Formula & Symmetry & Case & Functional & Remark & Formation energy from the elements [eV/atom] \\
\hline
RuAl$_{2}$ & I4/mmm, No. 139 & - & DFT (LDA) & - & -0.69 \\
Ta3W13 & Amm2 & - & SG4 & doubtful: it includes the strain energy of another functional's geometry & -0.06 \\
RhPt2CuNi4 & I4/mmm & - & r2SCAN+rVV10 & - & -0.06 \\
Ba$_{3}$Sr$_{3}$BiSb$_{2}$Cl$_{3}$ & Cm, No. 8 & - & LAK & doubtful: it includes the strain energy of another functional's geometry & -1.74 \\
Mn$_{2}$Se$_{3}$ & R-3, No. 148 & - & optB88-vdW & doubtful: it includes the strain energy of another functional's geometry & -0.43 \\
ZrHfS$_{3}$Se & Cm, No. 8 & - & TM & doubtful: it includes the strain energy of another functional's geometry & -1.60 \\
ordered MoS$_{0.5}$Se$_{1.5}$ & Pmn2$_{1}$, No. 31 & - & rev-vdW-DF2 & doubtful: it includes the strain energy of another functional's geometry & -0.77 \\
BaSi4O9 & P-6c2 & - & DFT (LDA) & - & -3.16 \\
Nb$_{10}$Ge$_{7}$ & P-31m, No. 162 & - & MACE-MPA-0 (machine-learned potential) & - & -0.46 \\
ScZrPtPd & F-43m & - & DFT-r2SCAN & - & -0.98 \\
InAlGa3Sb5 & Cm & - & DFT-PBEsol & - & -0.10 \\
HfTiAu$_{8}$Zn$_{6}$ & Cmmm, No. 65 & - & BEEF-vdW & doubtful: it includes the strain energy of another functional's geometry & -0.20 \\
Ga2NP & Pmc21 & - & r2SCAN+D3(BJ)-ATM & - & -0.42 \\
K$_{3}$Rb$_{2}$AuO$_{2}$Te & P-4m2, No. 115 & - & DFT-r2SCAN & - & -1.19 \\
Rb$_{2}$SrSn$_{2}$S$_{4}$ & C2/m, No. 12 & - & LAK & doubtful: it includes the strain energy of another functional's geometry & -1.27 \\
HfSn$_{2}$S$_{6}$ & C2/m, No. 12 & freestanding sheet, 1 monolayer & rev-vdW-DF2 & - & -0.81 \\
Pt2Ag & P21/m & - & DFT-r2SCAN & - & -0.01 \\
RbCl$_{2}$F & Cm, No. 8 & - & DFT (LDA) & doubtful: it includes the strain energy of another functional's geometry & -1.55 \\
ordered GaSe$_{0.75}$S$_{0.25}$ & Cm, No. 8 & - & rev-vdW-DF2 & - & -0.60 \\
Ru3CoNi2 & Cm & - & DFT-PBEsol & - & 0.10 \\
Ti$_{3}$MoPt & Cmcm, No. 63 & - & r2SCAN+rVV10+SOC & doubtful: it includes the strain energy of another functional's geometry & -0.58 \\
Ta2CoSi2 & C2/m & - & DFT-HSE06 & doubtful: it includes the strain energy of another functional's geometry & -0.58 \\
ordered Ba$_{1.5}$Sr$_{0.5}$Si$_{3}$ & Amm2, No. 38 & - & GAM & doubtful: it includes the strain energy of another functional's geometry & -0.08 \\
Ni$_{2}$AgSi & P4/mmm, No. 123 & - & DFT-HSE06 & doubtful: it includes the strain energy of another functional's geometry & -0.27 \\
Pb$_{7}$S$_{6}$Te & R-3m, No. 166 & - & DFT-PBEsol & - & -0.53 \\
Ti$_{2}$Nb$_{3}$N$_{5}$ & C2/m, No. 12 & - & PET-MAD-S 1.6 (machine-learned potential) & - & -1.49 \\
CaVB4 & P6/mmm & - & DFT-r2SCAN & - & -0.51 \\
Zr$_{2}$Ag$_{3}$PdSn$_{2}$ & Pn-3m, No. 224 & - & DFT-PBEsol & - & -0.26 \\
Sc8ZrN6 & R-3 & - & DFT-PBEsol & - & -1.70 \\
CaFeC & P4/nmm, No. 129 & - & DFT-r2SCAN & - & -0.02 \\
TaIrSi & Pnma, No. 62 & - & DFT-PBEsol & - & -0.86 \\
DyAl & Pm-3m, No. 221 & - & DFT-PBEsol & - & -0.38 \\